DFT results

r2SCAN+rVV10//rev-vdW-DF2 run on breakdown of Ru(C2H4)Cl(CO)3 already adsorbed on ruthenium (0001) into RuCl(CO)3* and C2H4* (remark: this method puts whole depositions too far uphill; a ligand is bound by another atom than usual) finished: energy of reaction with all species adsorbed separately = -0.62 eV
r2SCAN+rVV10//rev-vdW-DF2 run on elementary step SiBrCl2* → SiCl2* + Br* over the silicon-terminated (021) facet of C49-phase TiSi2 (axis convention a < c < b) (remark: not checked against measurements) finished: energy of reaction with all species adsorbed separately = -0.77 eV
r2SCAN+rVV10//rev-vdW-DF2 run on breakdown of CH3C(CH2)O already adsorbed on molybdenum (110) into CH3CO* and CH2* (remark: not checked against measurements) finished: energy of reaction with all species adsorbed separately = -0.30 eV
r2SCAN+rVV10 run on amorphous Si3N4 with surface densities of 4.3 NH2 and 4.3 NH per nm², reaction N-H* + EtI → N-C2H5* + HI (EtI = iodoethane), lateral cell area: 1.16 nm² (remark: not checked against measurements; its edge-sharing tetrahedra may be unusually reactive; one patch of a glass that a learned potential made; the slab has a lower form) finished: ΔE, separated reactants → separated products = 0.26 eV
RPBE//rev-vdW-DF2 run on elementary step Ir(CH2CCH2)* + * → Ir* + CH2CCH2* on Ir(211) (remark: this method puts whole depositions too far uphill) finished: energy of reaction with all species adsorbed separately = 0.11 eV
HSE06-D3(BJ)//r2SCAN+rVV10 run on otherwise H-terminated Si(001)-2×1 with +1.5% in-plane strain, reaction Cl* + H* → HCl(g) (recombinative desorption; both atoms leave one Si atom) with both atoms from the first of two neighbouring top atoms that aren't dimerised (SiH-Cl and SiH-H), 2.44 nm² slab cell (remark: not checked against measurements) finished: reaction energy ΔEr to the isolated products = 2.50 eV, surface reaction energy excluding product desorption = 2.18 eV, desorption energy E_des (gaseous product) = 0.32 eV
PBE0-D3(BJ) on r2SCAN+rVV10 geometries run on a-Al2O3, reaction Al-O + HBr → Al-Br + H-O of one molecule with one Al-O bond, for one 1.88 Å Al–O bond chosen for its low-energy transition state, attacked Al coordinated by 5 O, leaving O by 3 Al, Al–O–Al angles 94° and 131° to that bond (remark: the same calculation in r2SCAN+rVV10 missed its lab check on reaction energies; a learned potential made the glass; other bonds change too; the search is unsure in glasses with a metal; the molecule falls apart with no barrier; the attacked bond doesn't fully break) finished: overall reaction energy from the free gas molecule and guest-free glass to the product (negative if downhill) = -0.35 eV
r2SCAN+rVV10//rev-vdW-DF2 run on the reaction CH2NH2* → CH2* + NH2* on Si-terminated tetragonal MoSi2(112) (remark: not checked against measurements) finished: energy of reaction with all species adsorbed separately = -0.92 eV
RPBE//rev-vdW-DF2 run on NiCl* + H* -> Ni* + HCl* on NiSi(111) (Ni/Si termination) (remark: this method puts whole depositions too far uphill) finished: energy of reaction with all species adsorbed separately = 1.60 eV
optB88-vdW//rev-vdW-DF2 run on CuAl2(001) surface reaction C2H5* → C2H4* + H* (θ phase, Al-terminated slab, 10.9 at./nm² of preadsorbed O), simulation cell of 1.46 nm² in the surface plane (remark: not checked against measurements; the surface itself rearranges; an adsorbed state may be short-lived; the layer rearranges into a higher form than its reference, and a lower one may exist; the layer has a lower arrangement that the search missed; may include a further rebuilding of the surface) finished: energy of reaction with all species adsorbed separately = 0.84 eV
optB88-vdW//rev-vdW-DF2 run on SiH3SiH2SiH2* dissociation into SiH3SiH2* + SiH2* on the silicon-terminated (210) surface of TiSi (b < c < a setting) (remark: not checked against measurements; an adsorbate has partly split) finished: energy of reaction with all species adsorbed separately = -0.16 eV
r2SCAN+rVV10//rev-vdW-DF2 run on reaction SiCl* → Cl* + Si* on Sc/Si-terminated ScSi(010) (axes c < a < b) (remark: not checked against measurements; a bond is so stretched that an adsorbate may be little more than its pieces; the program warned about an electronic state) finished: energy of reaction with all species adsorbed separately = -1.39 eV
RPBE//r2SCAN+rVV10 run on W(110) with 0.9×10¹⁴ F/cm² on its terrace, etch step *WO + *F → WOF(g) (the W is an adatom, and takes F from the terrace), lateral cell area of 1.13 nm² (remark: not checked against measurements; the open-shell product is less sure) finished: overall reaction energy to the desorbed products = 4.03 eV, desorption energy of the product molecule = 5.29 eV
r2SCAN+rVV10//rev-vdW-DF2 run on the reaction Ta((CH3)3CN)(N(CH3)2)2N* → Ta((CH3)3CN)(N(CH3)2)2* + N* on N-terminated ε-TaN(10-11) (remark: this method puts whole depositions too far uphill) finished: energy of reaction with all species adsorbed separately = -0.32 eV
PBE0-D3(BJ) on r2SCAN+rVV10 geometries run on borophosphosilicate glass (BPSG) with 3 B and 2 P atoms per 14 Si atoms (Si28B6P4O75 cell), reaction P-O + H2 → P-H + H-O of one molecule with one P-O bond, single representative site, bond length 1.57 Å, bond angle 128° at the leaving O, nearest neighbors 4 O for the attacked P and 1 P and 1 Si for the leaving O (remark: the same calculation in r2SCAN+rVV10 missed its lab check on reaction energies; the glass is a bond-switching model) finished: overall reaction energy from the free gas molecule and guest-free glass to the product (negative if downhill) = 0.47 eV
optB88-vdW//rev-vdW-DF2 run on the reaction Si2H6* + Cl* → SiH3SiH2* + HCl* on Rh(111) precovered with 4.0 Cl per nm², 1.01 nm² cell (remark: not checked against measurements; it may split as it lands; an adsorbed state may be short-lived; a bond is so stretched that an adsorbate may be little more than its pieces) finished: energy of reaction with all species adsorbed separately = -1.82 eV
rev-vdW-DF2 run on H loss from SiHN(C(CH3)(NCH3))(CH3)* to give SiN(C(CH3)(NCH3))(CH3)* + H* on the Cu(111) facet (remark: not checked against measurements) finished: energy of reaction with all species adsorbed separately = 0.01 eV
RPBE//rev-vdW-DF2 run on the reaction CHC(C)NCHC* → CCHNCC* + CH* on Ni(111) (remark: not checked against measurements) finished: energy of reaction with all species adsorbed separately = -0.27 eV
r2SCAN+rVV10//rev-vdW-DF2 run on Al(C2H5)(ads) → Al(ads) + C2H5(ads) on RhAl(110) with mixed Al/Rh termination (remark: this method puts whole depositions too far uphill) finished: energy of reaction with all species adsorbed separately = 1.00 eV
r2SCAN+rVV10//rev-vdW-DF2 run on Al(CH3)3 + IrCl(CO)3 → Al(CH3)3Cl + Ir(CO)3 reaction with all species adsorbed on Al/Ir-terminated IrAl(110) (remark: this method puts whole depositions too far uphill; a bond is so stretched that an adsorbate may be little more than its pieces) finished: energy of reaction with all species adsorbed separately = -0.10 eV
rev-vdW-DF2 run on dissociation of adsorbed SiCl2OC(CH3)(CHC(CH3)(O)) into adsorbed acetylacetonate (acac) and adsorbed SiCl2 on the Co/Si-terminated (100) surface of CoSi, acac: acetylacetonate (remark: not checked against measurements) finished: energy of reaction with all species adsorbed separately = 0.63 eV
optB88-vdW//rev-vdW-DF2 run on reaction Co(acac)* + O* → Co* + CH3C(O)2CHC(CH3)O* on Co(0001), acac: acetylacetonate (remark: this method puts whole depositions too far uphill) finished: energy of reaction with all species adsorbed separately = 0.94 eV
RPBE//rev-vdW-DF2 run on cleavage of hydrogen from surface-bound CH3C(CH2)NCHC, with CH2C(CH2)NCHC and H both staying adsorbed, on NiSi2(111) terminated by silicon (remark: not checked against measurements) finished: energy of reaction with all species adsorbed separately = -0.14 eV
optB88-vdW//r2SCAN+rVV10 run on amorphous SiO2 with 4.1×10¹⁴ OH/cm², reaction [C2H2N3]* + HfCp(NMe2)3 → NMe2* + [C2H2N3]Hf(C5H5)(NMe2)2 (HfCp(NMe2)3 = (cyclopentadienyl)tris(dimethylamido)hafnium) at a full inhibitor layer of 1,2,4-triazole (bound by triazole + OH* → C2H2N3* + H2O; 3.4 per nm²), lateral cell area: 1.45 nm² (remark: not checked against measurements; one patch of a glass that a learned potential made; the separated products may be too high; the slab has a lower form) finished: ΔE, separated reactants → separated products = -0.67 eV